cubic Ga2LiPt (Fm-3m, no. 225) by r2SCAN (remark: not checked against measurements) -> Li s-orbital share of the PDOS at EF 1 %, Li-p fraction of the projected DOS at the Fermi energy 1 %, Pt s-orbital share of the PDOS at EF 2 %, Pt-p fraction of the projected DOS at the Fermi energy 4 %, Pt d contribution to the projected density of states at the Fermi level 18 %, Ga s-orbital share of the PDOS at EF 10 %
D022-Ga3Ti by r2SCAN (remark: not checked against measurements) -> Ti d contribution to the projected density of states at the Fermi level 68 %, Ga s-orbital share of the PDOS at EF 4 %, Ga-p fraction of the projected DOS at the Fermi energy 26 %, Ga d contribution to the projected density of states at the Fermi level 2 %
hexagonal Au2GaMg (P6_3/mmc, no. 194) by r2SCAN (remark: not checked against measurements) -> Ga-p fraction of the projected DOS at the Fermi energy 46 %
tetragonal AgPt5Si (P4/mmm, no. 123) by r2SCAN (remark: not checked against measurements) -> Si-p fraction of the projected DOS at the Fermi energy 6 %
tetragonal AlZr2 (I4/mcm, no. 140) by r2SCAN (remark: not checked against measurements) -> Zr s-orbital share of the PDOS at EF 5 %, Zr-p fraction of the projected DOS at the Fermi energy 3 %, Zr d contribution to the projected density of states at the Fermi level 73 %, Al s-orbital share of the PDOS at EF 1 %, Al-p fraction of the projected DOS at the Fermi energy 17 %
δ-Ni3Sb, in the setting with a < b by r2SCAN (remark: not checked against measurements) -> Ni s-orbital share of the PDOS at EF 4 %, Ni-p fraction of the projected DOS at the Fermi energy 3 %, Ni d contribution to the projected density of states at the Fermi level 79 %, Sb s-orbital share of the PDOS at EF 2 %, Sb-p fraction of the projected DOS at the Fermi energy 12 %
tetragonal IrO2 (P4_2/mnm, no. 136) by r2SCAN (remark: not checked against measurements) -> Ir s-orbital share of the PDOS at EF 1 %, Ir-p fraction of the projected DOS at the Fermi energy 1 %, Ir d contribution to the projected density of states at the Fermi level 56 %, O-p fraction of the projected DOS at the Fermi energy 42 %
L12 MgAg3 (Pm-3m) by r2SCAN (remark: not checked against measurements) -> Mg s-orbital share of the PDOS at EF 10 %, Mg-p fraction of the projected DOS at the Fermi energy 11 %, Ag s-orbital share of the PDOS at EF 38 %, Ag-p fraction of the projected DOS at the Fermi energy 28 %, Ag d contribution to the projected density of states at the Fermi level 12 %
monoclinic Al8Mo3 (C2/m, no. 12) by r2SCAN (remark: not checked against measurements; it has a gap in HSE06, so may be no metal) -> Al s-orbital share of the PDOS at EF 12 %, Al-p fraction of the projected DOS at the Fermi energy 34 %, Al d contribution to the projected density of states at the Fermi level 2 %, Mo-p fraction of the projected DOS at the Fermi energy 2 %, Mo d contribution to the projected density of states at the Fermi level 50 %
full-Heusler AlAu2Sc by r2SCAN (remark: not checked against measurements; the lattice has imaginary phonons at 295 K in one or more functionals) -> Sc s-orbital share of the PDOS at EF 2 %, Sc-p fraction of the projected DOS at the Fermi energy 1 %, Sc d contribution to the projected density of states at the Fermi level 45 %, Al s-orbital share of the PDOS at EF 2 %, Al-p fraction of the projected DOS at the Fermi energy 26 %, Au s-orbital share of the PDOS at EF 5 %
monoclinic AlAu (P2_1/m, no. 11) by r2SCAN (remark: not checked against measurements) -> Al s-orbital share of the PDOS at EF 17 %, Al-p fraction of the projected DOS at the Fermi energy 51 %, Al d contribution to the projected density of states at the Fermi level 1 %, Au s-orbital share of the PDOS at EF 10 %, Au-p fraction of the projected DOS at the Fermi energy 7 %, Au d contribution to the projected density of states at the Fermi level 14 %
CrB-type ScSi by r2SCAN (remark: not checked against measurements) -> Sc s-orbital share of the PDOS at EF 2 %, Sc-p fraction of the projected DOS at the Fermi energy 3 %, Sc d contribution to the projected density of states at the Fermi level 76 %, Si s-orbital share of the PDOS at EF 1 %, Si-p fraction of the projected DOS at the Fermi energy 15 %, Si d contribution to the projected density of states at the Fermi level 2 %
A15 Mo3Ge (Pm-3n) by r2SCAN (remark: not checked against measurements) -> Mo s-orbital share of the PDOS at EF 2 %, Mo-p fraction of the projected DOS at the Fermi energy 2 %, Mo d contribution to the projected density of states at the Fermi level 90 %, Ge-p fraction of the projected DOS at the Fermi energy 5 %, Ge d contribution to the projected density of states at the Fermi level 1 %
tetragonal Cu2Si2Y (I4/mmm, no. 139) by r2SCAN (remark: not checked against measurements) -> Y s-orbital share of the PDOS at EF 1 %, Y-p fraction of the projected DOS at the Fermi energy 1 %, Y d contribution to the projected density of states at the Fermi level 32 %, Si s-orbital share of the PDOS at EF 3 %, Si-p fraction of the projected DOS at the Fermi energy 39 %, Si d contribution to the projected density of states at the Fermi level 1 %
Ni2ScAl (Fm-3m) by r2SCAN (remark: not checked against measurements) -> Sc s-orbital share of the PDOS at EF 1 %, Sc-p fraction of the projected DOS at the Fermi energy 1 %, Sc d contribution to the projected density of states at the Fermi level 20 %, Al s-orbital share of the PDOS at EF 2 %, Al-p fraction of the projected DOS at the Fermi energy 19 %, Ni s-orbital share of the PDOS at EF 4 %
body-centered cubic Nb by r2SCAN (remark: not checked against measurements) -> Nb s-orbital share of the PDOS at EF 10 %, Nb-p fraction of the projected DOS at the Fermi energy 5 %, Nb d contribution to the projected density of states at the Fermi level 85 %
hexagonal LiPd (P-6m2, no. 187) by r2SCAN (remark: not checked against measurements) -> Li s-orbital share of the PDOS at EF 18 %, Li-p fraction of the projected DOS at the Fermi energy 1 %, Pd s-orbital share of the PDOS at EF 13 %, Pd-p fraction of the projected DOS at the Fermi energy 2 %, Pd d contribution to the projected density of states at the Fermi level 65 %
rock-salt LuS (Fm-3m) by r2SCAN (remark: not checked against measurements) -> Lu s-orbital share of the PDOS at EF 3 %, Lu-p fraction of the projected DOS at the Fermi energy 1 %, Lu d contribution to the projected density of states at the Fermi level 80 %, S s-orbital share of the PDOS at EF 1 %, S-p fraction of the projected DOS at the Fermi energy 9 %, S d contribution to the projected density of states at the Fermi level 5 %
HfCo2Si2 (I4/mmm) by r2SCAN (remark: not checked against measurements) -> Si-p fraction of the projected DOS at the Fermi energy 11 %, Si d contribution to the projected density of states at the Fermi level 1 %
cubic AgCd (Pm-3m, no. 221) by r2SCAN (remark: not checked against measurements; the lattice has imaginary phonons at 295 K in one or more functionals) -> Ag s-orbital share of the PDOS at EF 21 %, Ag-p fraction of the projected DOS at the Fermi energy 24 %, Ag d contribution to the projected density of states at the Fermi level 7 %, Cd s-orbital share of the PDOS at EF 19 %, Cd-p fraction of the projected DOS at the Fermi energy 28 %, Cd d contribution to the projected density of states at the Fermi level 1 %
cubic In2IrLi (Fm-3m, no. 225) by r2SCAN (remark: not checked against measurements) -> Li s-orbital share of the PDOS at EF 1 %, Li-p fraction of the projected DOS at the Fermi energy 1 %, Ir s-orbital share of the PDOS at EF 2 %, Ir-p fraction of the projected DOS at the Fermi energy 3 %, Ir d contribution to the projected density of states at the Fermi level 38 %, In s-orbital share of the PDOS at EF 5 %
orthorhombic Ca2MgPt2 (Immm, no. 71) by r2SCAN (remark: not checked against measurements) -> Pt-p fraction of the projected DOS at the Fermi energy 11 %, Pt d contribution to the projected density of states at the Fermi level 14 %
L21 CuRh2Sn by r2SCAN (remark: not checked against measurements) -> Rh s-orbital share of the PDOS at EF 3 %, Rh-p fraction of the projected DOS at the Fermi energy 1 %, Rh d contribution to the projected density of states at the Fermi level 77 %, Cu s-orbital share of the PDOS at EF 1 %, Cu-p fraction of the projected DOS at the Fermi energy 1 %, Cu d contribution to the projected density of states at the Fermi level 10 %
C14 Ru2Sc by r2SCAN (remark: not checked against measurements) -> Sc s-orbital share of the PDOS at EF 2 %, Sc d contribution to the projected density of states at the Fermi level 14 %, Ru s-orbital share of the PDOS at EF 3 %, Ru-p fraction of the projected DOS at the Fermi energy 2 %, Ru d contribution to the projected density of states at the Fermi level 79 %
hexagonal AlLuPd (P-62m, no. 189) by r2SCAN (remark: not checked against measurements; the lattice has imaginary phonons at 295 K in one or more functionals) -> Lu s-orbital share of the PDOS at EF 4 %, Lu-p fraction of the projected DOS at the Fermi energy 2 %, Lu d contribution to the projected density of states at the Fermi level 42 %, Pd s-orbital share of the PDOS at EF 2 %, Pd-p fraction of the projected DOS at the Fermi energy 4 %, Pd d contribution to the projected density of states at the Fermi level 12 %
half-Heusler BiMgNi (F-43m, no. 216) by r2SCAN (remark: not checked against measurements) -> Bi-p fraction of the projected DOS at the Fermi energy 41 %
hexagonal Cu3Sn (P6_3/mmc, no. 194) by r2SCAN (remark: not checked against measurements) -> Cu s-orbital share of the PDOS at EF 13 %, Cu-p fraction of the projected DOS at the Fermi energy 11 %, Cu d contribution to the projected density of states at the Fermi level 29 %, Sn s-orbital share of the PDOS at EF 5 %, Sn-p fraction of the projected DOS at the Fermi energy 41 %
L10 GaTi by r2SCAN (remark: not checked against measurements) -> Ti s-orbital share of the PDOS at EF 2 %, Ti-p fraction of the projected DOS at the Fermi energy 1 %, Ti d contribution to the projected density of states at the Fermi level 83 %, Ga s-orbital share of the PDOS at EF 1 %, Ga-p fraction of the projected DOS at the Fermi energy 11 %, Ga d contribution to the projected density of states at the Fermi level 1 %
Heusler GaNi2Sc by r2SCAN (remark: not checked against measurements) -> Ga-p fraction of the projected DOS at the Fermi energy 18 %
antifluorite PRh2 by r2SCAN (remark: not checked against measurements) -> Rh s-orbital share of the PDOS at EF 4 %, Rh-p fraction of the projected DOS at the Fermi energy 5 %, Rh d contribution to the projected density of states at the Fermi level 74 %, P s-orbital share of the PDOS at EF 3 %, P-p fraction of the projected DOS at the Fermi energy 13 %, P d contribution to the projected density of states at the Fermi level 1 %
monoclinic NbRh (P2/m, no. 10) by r2SCAN (remark: not checked against measurements; the lattice has imaginary phonons at 295 K in one or more functionals) -> Nb s-orbital share of the PDOS at EF 4 %, Nb-p fraction of the projected DOS at the Fermi energy 2 %, Nb d contribution to the projected density of states at the Fermi level 62 %, Rh s-orbital share of the PDOS at EF 2 %, Rh-p fraction of the projected DOS at the Fermi energy 3 %, Rh d contribution to the projected density of states at the Fermi level 27 %
orthorhombic Ca2MgPd2 (Immm, no. 71) by r2SCAN (remark: not checked against measurements) -> Ca s-orbital share of the PDOS at EF 32 %, Ca-p fraction of the projected DOS at the Fermi energy 5 %, Ca d contribution to the projected density of states at the Fermi level 13 %, Mg s-orbital share of the PDOS at EF 9 %, Mg-p fraction of the projected DOS at the Fermi energy 6 %, Pd s-orbital share of the PDOS at EF 14 %